DFT results

## Ag5Pt7 (P2/m, no. 10), Au replacing Ag (Au_Ag) (next to 5 Ag and 7 Pt), 1 of 10 replaced
PBEsol results
D(E) averaged from about 0.4 eV below to about 0.4 eV above EF: 0.861 states/eV per atom

## WTi4Ge3 (I4/mcm, no. 140)
r2SCAN+SOC results
D(E) averaged from about 0.4 eV below to about 0.4 eV above EF: 0.671 states/eV per atom